First-principles data

| Compound | Symmetry | System | Functional | Result |
|---|---|---|---|---|
| CdI2-type HfSe2 | - | uniaxial strain ε = -1.5% along [11-20] | r2SCAN+D3(BJ) | elastic strain energy 2.267 meV atom⁻¹; uniaxial stress (tension positive) -1.890 GPa |
| Mg2ScSn | P4/mmm | - | DFT-HSE06 | elastic stiffness constant C13 27.35 GPa; elastic stiffness constant C33 109.8 GPa; elastic stiffness constant C44 51.26 GPa; Poisson's ratio (Voigt–Reuss–Hill average) 0.195; polycrystalline longitudinal sound velocity 5.482 km s⁻¹; speed of sound (shear waves, polycrystal) 3.373 km s⁻¹ |